DFT results

H–Si(100)(2×1) with one Si–H bond per dimer atom, surface Si atom (bonded to 3 Si, and to O of the adsorbate; level with the adsorbate-free surface's top heavy atom) beside reacted HCHO (turned into CH3O (with H from the slab, on Si)), adsorption density 0.85 nm⁻²
functional: r²SCAN+rVV10
remark: other products may be lower
shortest bond length Si-Si: 2.37 Å
longest bond length Si-Si: 2.40 Å
bond length Si-O (to the adsorbate): 1.65 Å